With PBEsol, we obtain for CaGeNaTl (space group F-43m) a shear modulus (Hill average) of 22.91 GPa, a Young's modulus (Hill average) of 56.75 GPa, an elastic constant C11 of 65.36 GPa, an elastic constant C12 of 21.60 GPa, an elastic constant C44 of 23.62 GPa and a Poisson's ratio (Hill average) of 0.239.
Calculations on La2AgAs2O (space group C2/m) with SevenNet-0 (machine-learned potential) (remark: doubtful: it relaxed to a cell whose proportions differ from the given one's by over 8%) yield a shear modulus (Hill average) of 24.17 GPa, a Young's modulus (Hill average) of 64.51 GPa, a Poisson's ratio (Hill average) of 0.335, a longitudinal speed of sound in a polycrystal of 3.844 km/s, a transverse speed of sound in a polycrystal of 1.915 km/s and an elastic Debye temperature of 224.4 K.
Calculations on Fe2Sb3 (space group R-3c) with rVV10 (remark: doubtful) yield a shear modulus (Hill average) of 42.29 GPa, a Young's modulus (Hill average) of 110.0 GPa, an elastic constant C11 of 129.3 GPa, an elastic constant C12 of 77.58 GPa, an elastic constant C13 of 71.97 GPa and an elastic constant C33 of 125.2 GPa.
With PET-OMat-S (machine-learned potential), we obtain for CPbSi8 (space group R3m) a shear modulus (Hill average) of 26.39 GPa, a Young's modulus (Hill average) of 70.85 GPa, an elastic constant C11 of 112.1 GPa, an elastic constant C12 of 49.36 GPa, an elastic constant C13 of 62.63 GPa and an elastic constant C33 of 100.8 GPa.
Calculations on NiOsSc2 (space group P4/mmm) with PET-OMat-S (machine-learned potential) yield a shear modulus (Hill average) of 55.63 GPa, a Young's modulus (Hill average) of 145.3 GPa, an elastic constant C11 of 221.4 GPa, an elastic constant C12 of 77.70 GPa, an elastic constant C13 of 83.54 GPa and an elastic constant C33 of 191.6 GPa.
With r2SCAN+rVV10, we obtain for PbS3Sn2 (space group I4/mmm) (cell parameters taken from Sn2HgS3) a shear modulus (Hill average) of 32.74 GPa, a Young's modulus (Hill average) of 86.89 GPa, an elastic constant C11 of 141.2 GPa, an elastic constant C12 of 111.3 GPa, an elastic constant C13 of 20.95 GPa and an elastic constant C33 of 172.0 GPa.
With PET-MAD-S 1.6 (machine-learned potential), we obtain for CN3Nb4Ru4 (space group P-1) a shear modulus (Hill average) of 113.2 GPa, a Young's modulus (Hill average) of 298.1 GPa, a highest zone-centre vibration of the computed cell of 689.2 cm⁻¹, an energy relative to the I4mm order of -7.028 meV/atom, a Poisson's ratio (Hill average) of 0.317 and a longitudinal speed of sound in a polycrystal of 6.654 km/s.
With PET-MAD-S 1.6 (machine-learned potential), we obtain for Ag2CuFrS2 (space group C2/m) (remark: doubtful: it relaxed to a cell whose proportions differ from the given one's by over 8%) a shear modulus (Hill average) of 6.51 GPa, a Young's modulus (Hill average) of 16.60 GPa, a Poisson's ratio (Hill average) of 0.275, a longitudinal speed of sound in a polycrystal of 2.039 km/s, a transverse speed of sound in a polycrystal of 1.137 km/s and an elastic Debye temperature of 119.8 K.
Calculations on Rh2Ni (space group P-3m1) with PET-OMat-S (machine-learned potential) yield a shear modulus (Hill average) of 120.5 GPa, a Young's modulus (Hill average) of 306.4 GPa, an elastic constant C11 of 413.6 GPa, an elastic constant C12 of 144.2 GPa, an elastic constant C13 of 125.0 GPa and an elastic constant C33 of 390.4 GPa.
Calculations on TiCo2Al5 (space group P2/m) with MACE-MPA-0 (machine-learned potential) yield a shear modulus (Hill average) of 47.80 GPa, a Young's modulus (Hill average) of 127.9 GPa, a Poisson's ratio (Hill average) of 0.337, a longitudinal speed of sound in a polycrystal of 6.580 km/s, a transverse speed of sound in a polycrystal of 3.260 km/s and an elastic Debye temperature of 453.4 K.
With MACE-MPA-0 (machine-learned potential), we obtain for HgN3NaO6 (space group R3) a shear modulus (Hill average) of 2.97 GPa, a Young's modulus (Hill average) of 8.34 GPa, an elastic constant C11 of 15.66 GPa, an elastic constant C12 of 13.14 GPa, an elastic constant C13 of 11.45 GPa and an elastic constant C33 of 27.06 GPa.
With optPBE-vdW, we obtain for AsLiSr (space group P63/mmc) a shear modulus (Hill average) of 34.06 GPa, a Young's modulus (Hill average) of 79.92 GPa, an elastic constant C11 of 94.72 GPa, an elastic constant C12 of 17.09 GPa and an elastic constant C13 of 21.04 GPa.
Calculations on B2Ni5Pd (space group Immm) with MACE-MPA-0 (machine-learned potential) yield a shear modulus (Hill average) of 64.29 GPa, a Young's modulus (Hill average) of 171.8 GPa, a Poisson's ratio (Hill average) of 0.337, a longitudinal speed of sound in a polycrystal of 5.595 km/s, a transverse speed of sound in a polycrystal of 2.777 km/s and an elastic Debye temperature of 423.8 K.
With SevenNet-0 (machine-learned potential), we obtain for As2FeSc4Zr2 (space group Amm2) (remark: doubtful: it relaxed to a cell whose proportions differ from the given one's by over 8%) a shear modulus (Hill average) of 24.68 GPa, a Young's modulus (Hill average) of 68.18 GPa, a Poisson's ratio (Hill average) of 0.381, a longitudinal speed of sound in a polycrystal of 4.878 km/s, a transverse speed of sound in a polycrystal of 2.138 km/s and an elastic Debye temperature of 267.4 K.
Calculations on ScPtAg2 (space group P4/mmm) with SevenNet-0 (machine-learned potential) yield a shear modulus (Hill average) of 26.21 GPa, a Young's modulus (Hill average) of 72.77 GPa, an elastic constant C11 of 149.5 GPa, an elastic constant C12 of 121.7 GPa, an elastic constant C13 of 82.47 GPa and an elastic constant C33 of 124.9 GPa.
Calculations on Rb2Si3Te5 (space group C2/m) with PBEsol yield a shear modulus (Hill average) of 6.97 GPa, a Young's modulus (Hill average) of 18.70 GPa, a Poisson's ratio (Hill average) of 0.342, a longitudinal speed of sound in a polycrystal of 2.571 km/s, a transverse speed of sound in a polycrystal of 1.260 km/s and an elastic Debye temperature of 130.3 K.
Calculations on As4Sc5Se (space group I4/m) with PET-OMAD-S (machine-learned potential) yield a shear modulus (Hill average) of 53.96 GPa, a Young's modulus (Hill average) of 134.2 GPa, an elastic constant C11 of 188.1 GPa, an elastic constant C12 of 45.60 GPa, an elastic constant C13 of 27.19 GPa and an elastic constant C33 of 209.0 GPa.
With PET-OMat-S (machine-learned potential), we obtain for InO7Pb2Y (space group Imma) a shear modulus (Hill average) of 54.54 GPa, a Young's modulus (Hill average) of 143.9 GPa, a Poisson's ratio (Hill average) of 0.319, a longitudinal speed of sound in a polycrystal of 5.106 km/s, a transverse speed of sound in a polycrystal of 2.632 km/s and an elastic Debye temperature of 364.1 K.
With PET-OMat-S (machine-learned potential), we obtain for Al5Cu3IrNi (space group Cm) a shear modulus (Hill average) of 64.13 GPa, a Young's modulus (Hill average) of 165.7 GPa, a Poisson's ratio (Hill average) of 0.292, a longitudinal speed of sound in a polycrystal of 5.654 km/s, a transverse speed of sound in a polycrystal of 3.066 km/s and an elastic Debye temperature of 422.3 K.
With SevenNet-0 (machine-learned potential), we obtain for NbNiSi (space group P4/nmm) a shear modulus (Hill average) of 42.79 GPa, a Young's modulus (Hill average) of 119.7 GPa, an energy relative to the Pnma structure of 8.99 meV/atom, a Poisson's ratio (Hill average) of 0.399, a longitudinal speed of sound in a polycrystal of 5.928 km/s and a transverse speed of sound in a polycrystal of 2.433 km/s.
Calculations on sodium bismuth titanate (space group C2/m) with PBEsol yield a shear modulus (Hill average) of 38.04 GPa, a Young's modulus (Hill average) of 96.61 GPa, an energy relative to the C2/c structure of 1.34 meV/atom, a Poisson's ratio (Hill average) of 0.270 and a longitudinal speed of sound in a polycrystal of 5.107 km/s.
Calculations on Ca2Ga4Sr (space group Immm) with SevenNet-0 (machine-learned potential) yield a shear modulus (Hill average) of 13.45 GPa, a Young's modulus (Hill average) of 35.85 GPa, a Poisson's ratio (Hill average) of 0.333, a longitudinal speed of sound in a polycrystal of 3.665 km/s, a transverse speed of sound in a polycrystal of 1.835 km/s and an elastic Debye temperature of 205.5 K.
With SevenNet-l3i5 (machine-learned potential), we obtain for In2Ir2NiSiTi3 (space group Amm2) a shear modulus (Hill average) of 40.48 GPa, a Young's modulus (Hill average) of 109.7 GPa, a Poisson's ratio (Hill average) of 0.355, a longitudinal speed of sound in a polycrystal of 4.297 km/s, a transverse speed of sound in a polycrystal of 2.035 km/s and an elastic Debye temperature of 270.9 K.
Calculations on Ag2CaPbSSe3 (space group P1) with MACE-MPA-0 (machine-learned potential) yield a shear modulus (Hill average) of 10.69 GPa, a Young's modulus (Hill average) of 29.07 GPa, a Poisson's ratio (Hill average) of 0.360, a longitudinal speed of sound in a polycrystal of 2.920 km/s, a transverse speed of sound in a polycrystal of 1.366 km/s and an elastic Debye temperature of 153.5 K.